* SnSi₂CGe₂ [Cm], +2.4% equibiaxial strain in (001), other strain components zero: PET-MAD-S 1.6 (machine-learned potential) E_strained − E_unstrained 13.70 meV atom⁻¹, average in-plane stress (tensile positive) 4.565 GPa
* ordered BaZr₀.₅Ti₀.₅O₃ [Pmm2], -1.5% biaxial strain parallel to (001): DFT-PBEsol (remark: doubtful: it includes the strain energy of another functional's geometry) E_strained − E_unstrained -2.699 meV atom⁻¹
* ordered Zr₀.₅Hf₀.₅O₂ [P-4m2], +2% biaxial strain parallel to (001): AM05 E_strained − E_unstrained 14.95 meV atom⁻¹, average in-plane stress (tensile positive) 10.78 GPa
* NiFe [C2/m], +3% uniaxial strain parallel to [010]: PET-OMat-S (machine-learned potential) E_strained − E_unstrained 6.264 meV atom⁻¹, applied uniaxial stress (σ > 0 for tension) 5.555 GPa
* SnSSe [P2₁/m], +1.6% biaxial strain parallel to (100): PBE+D3(BJ) E_strained − E_unstrained 4.536 meV atom⁻¹, average in-plane stress (tensile positive) 1.866 GPa
* ordered InP₀.₅As₀.₅ [R3m], +3% uniaxial strain parallel to [11-20]: GFN1-xTB (tight binding) E_strained − E_unstrained 4.051 meV atom⁻¹, applied uniaxial stress (σ > 0 for tension) 1.600 GPa
* cubic BaTiO₃, +2.25% [001]/[110] shear strain: PET-OMat-S (machine-learned potential) E_strained − E_unstrained 2.489 meV atom⁻¹, shear stress component 2.684 GPa
* CoNi₂B₃ [Amm2], +3% biaxial strain parallel to (001): SevenNet-l3i5 (machine-learned potential) E_strained − E_unstrained 12.91 meV atom⁻¹, average in-plane stress (tensile positive) 8.513 GPa
* Cr₃Se₄, two-dimensional (2D) nanosheet, uniaxial Δa/a0 = +1%, with a the shortest lattice vector: SevenNet-0 (machine-learned potential) E_strained − E_unstrained 0.419 meV atom⁻¹, uniaxial stress (tension positive) 0.805 N/m
* ordered KCl₀.₅Br₀.₅ [R-3m], +1% biaxial strain parallel to (0001): AM05 E_strained − E_unstrained 0.506 meV atom⁻¹, average in-plane stress (tensile positive) 0.230 GPa
* beta-Y₂Si₂O₇, +1.5% equibiaxial strain in (100), other strain components zero: DFT-PBEsol E_strained − E_unstrained 4.853 meV atom⁻¹, average in-plane stress (tensile positive) 4.283 GPa
* SrMg₂N₂ [P-3m1], -3.6% biaxial strain parallel to (0001): MACE-MPA-0+D3(BJ) (machine-learned potential) E_strained − E_unstrained 27.96 meV atom⁻¹, average in-plane stress (tensile positive) -9.429 GPa